DFT results

* F adatom on Ru(0001) precovered with 9.8 NH per nm², 1.02 nm² cell: rev-vdW-DF2 (remark: the layer rearranges into a higher form than its reference, and a lower one may exist) q_ads (Bader) -0.68 e, ΔΦ (after minus before adsorption) 0.38 eV, ω_max of the adsorbate (harmonic) 394 1/cm
* non-crystalline In–Ga–Zn oxide with [In]:[Ga]:[Zn] = 2:1:1, 11 non-hydroxyl O atoms (those within 4 Å of the defect) at interstitial H (charge +1; as a hydroxyl; nearest metals Zn at 2.3 Å, In at 2.6 Å, In at 2.7 Å, In at 2.9 Å and In at 2.9 Å): r2SCAN meta-GGA (remark: not checked against measurements; a learned potential made the glass; without the cell's charged background, about 0.2 eV higher per unit of positive charge) initial-state ⟨E_B(defect) − E_B(no defect)⟩ for the O 1s level of the same atoms 0.08 eV
* loss of Br⁻ from gaseous AsCl2Br⁻ to give AsCl2: ωB97M-V//ωB97X-D3(BJ) (remark: not checked against measurements) fragmentation energy at 0 K 1.14 eV
* Si0.5Ge0.5(100), with OH on each dimer's Si and H on its Ge, on alternate sides of the row, reaction BuSH → SBu* + H* (by S-H scission, opening one of the surface's Si-Ge bonds; BuSH = butanethiol), 1.22 nm² cell: HSE06-D3(BJ)//r²SCAN+rVV10 (remark: not checked against measurements; one random arrangement of the alloy) final-state energy with products adsorbed, relative to reactants at infinite separation -0.85 eV
* the reaction CCO* → CO* + C* on Ni(111): rev-vdW-DF2 d_TS(C–C) of the breaking bond 1.82 Å, magnitude of the TS imaginary frequency with the slab atoms held fixed 404 1/cm, net atomic Bader charges summed over the adsorbate in the transition state -0.71 e, zero-point energy correction to the forward activation energy -0.08 eV
* aqueous cleavage of the Si-O bond of Si-OH at a corner of the cage Si4O6, whose other corners bear H (a cluster model of SiO2) by F⁻, 3 further explicit waters, etchant at 1 mol/L, associative path: ωB97M-V/C-PCM//B3LYP-D4 (remark: this method missed its lab check) ΔG_RC relative to isolated reactants (T = 25 °C) 8.8 kJ/mol, ΔG_TS1 relative to the sum of the isolated reactants (Si–F bond making, T = 25 °C) 31.0 kJ/mol, ΔG(INT1, adduct) at 25 °C relative to separated reactants -4.1 kJ/mol, G(TS2) − ΣG(isolated reactants) for the Si–O bond-forming step at 25 °C 14.9 kJ/mol, Gibbs energy ΔG of the 2nd intermediate (addition complex) relative to the infinitely separated reactants at 25 °C 9.6 kJ/mol, free energy of the third transition state (3 hydrogen transfers) relative to the isolated reactants at 25 °C 50.6 kJ/mol
* (113)[1-10] symmetric tilt grain boundary in WSi2 with the C11b structure: r2SCAN meta-GGA maximum interstitial hole radius (hole center to nearest nucleus) 2.14 Å
* W(CO)6 on β-Si3N4(0001) with surface coverages of 6.0 OH/nm² and 6.0 NH/nm², coverage 0.67 per nm², intact: rev-vdW-DF2//r²SCAN+rVV10 (remark: not checked against measurements; the surface is metastable, as it has a lower form) binding energy to the surface (negative if bound) -0.50 eV